| Formula | Space group | Method | Result |
|---|---|---|---|
| VW5Ir6 | Immm | DFT (r2SCAN) | orbital-resolved DOS at EF for V 3d (eV⁻¹ per V atom) 0.96; orbital-resolved DOS at EF for W 5d (eV⁻¹ per W atom) 0.54; orbital-resolved DOS at EF for Ir 5d (eV⁻¹ per Ir atom) 0.31 |
| C6H2PO2F5 | P21 | r2SCAN+rVV10 shifted to the HSE06 gap | n(0) 1.66; ion-clamped dielectric constant 2.75; index of refraction at 589 nm 1.69; Δn(λ → ∞) 0.235; birefringence at a wavelength of 589 nm 0.260; Abbe's number 27 |
| B2Nb5S2 | Cmce | DFT (r2SCAN) | orbital-resolved DOS at EF for Nb 4d (eV⁻¹ per Nb atom) 0.75; orbital-resolved DOS at EF for B 2p (eV⁻¹ per B atom) 0.083; orbital-resolved DOS at EF for S 3p (eV⁻¹ per S atom) 0.094 |
| La12MgFe6 | Im-3 | DFT (r2SCAN) | average net Bader charge per La atom 0.72 e; average net Bader charge per Mg atom -1.00 e; average net Bader charge per Fe atom -1.21 e |